DFT results

According to r²SCAN+rVV10, RbP5 (Pmc21) has a me* (DOS) of 1.1 m0, an effective density of states for electrons at T = 300 K of 3e+19 per cm³, an energy difference between the first and second conduction bands of 0.54 eV, a mh* of 3.1 m0, a m*_DOS,h of 7.3 m0 and a NV (300 K) of 4.9e+20 per cm³.

At the DFT (r2SCAN) level, Pb₄RhSb₃O₁₃ (R3m) shows a hole effective mass in the ab plane of 1.4 m0 and a hole effective mass along c of 7.5 m0.

At the DFT (r2SCAN) level, La₂RhPd₄Sb₃ (P4̄m2) shows a formation energy per atom of -0.83 eV per atom.

At the r²SCAN shifted to the HSE06 gap level, Ba3CaPu2O9 (P-3m1) shows a refractive index perpendicular to the c axis at 589 nm of 2.07 and a refractive index at 589 nm for light polarized along c of 2.10.

At the DFT (r2SCAN) level, Fr2Hg2F7 (C2/m) shows a density of states at the Fermi energy of 0.29 per eV per atom.

According to DFT (r2SCAN), Co₂NiGa₈ (Cmmm) has a partial DOS of Co 3d states at EF per eV and Co atom of 0.87, a partial DOS of Ni 3d states at EF per eV and Ni atom of 0.59, a partial DOS of Ga 4s states at EF per eV and Ga atom of 0.050 and a partial DOS of Ga 4p states at EF per eV and Ga atom of 0.31.

According to DFT (r2SCAN), Ra2SrV2O8 (R3m) has a non-SOC r2SCAN band gap of 4.15 eV.

At the r²SCAN+rVV10 level, CePuH2Cl4 (P-6m2) shows an atomic volume of 21.4 Å3/atom.